First-principles data

* BaNb4O6 [P4/mmm], B on the O site (6-fold site), 1 in every 24 substituted: r2SCAN substitution energy E_sub 7.06 eV
* φ-AgIn2, Ca on the In site, 1 in every 16 substituted: PBEsol substitution energy E_sub -1.11 eV
* Sr3Sc2Cu2O5Se2 [I4/mmm], S on the Se site, 1 in every 4 substituted: optB88-vdW (remark: doubtful: it includes the strain energy of another functional's geometry) substitution energy E_sub -0.50 eV
* Nb2Mo2O11 [R-3m], vanadium on the Mo site, 1 in every 4 substituted: rVV10 substitution energy E_sub 0.88 eV